formula; symmetry; system; functional; remark; CBM depth below vacuum [eV]
IrVGe(311) slab; F-43m; V termination above Ge, from the bulk band edges; HSE06; -; 3.8
CuBS2(100) slab; P21; S termination above Cu, from the bulk band edges; HSE06; -; 4.1
PtNd2BaO5(001) slab; P4/mbm; half a layer of O termination above Nd2O, from the bulk band edges; r2SCAN; 4f levels left out; 2.5
TlNO3-III(010) slab; Pnma; half a layer of Tl termination above O, N2O4, O, 2 Tl and O, from the bulk band edges; r2SCAN; -; 2.8